{"formula": "(11-20)-oriented LuCsS2 surface", "sg": "R-3m, no. 166", "case": "8.1 Å slab", "xc": "RPBE", "remark": "doubtful: it includes the strain energy of another functional's geometry", "γ_surf [J m⁻²]": 0.28}
{"formula": "(001)-oriented c-Si surface", "case": "H-terminated 14.9 Å slab", "xc": "DFT (PBEsol)", "E_vac − E_VBM [eV]": 4.87}